[PBEsol] TiAl3 [P4/mmm]: volumetric mass density = 3.317 g/cc, ⟨d_NN⟩ = 2.772 Å, a-axis length = 2.772 Å, lattice parameter c = 8.388 Å, Ti-site bond length averaged over the 12 nearest neighbours = 2.803 Å [measured: TiAl3 (I4/mmm): density = 3.4 g/cm³]